First-principles data

LiAg3O2 (Pn-3m) was studied in MACE-MPA-0 (machine-learned potential), where its ΔEf equals -0.34 eV/atom.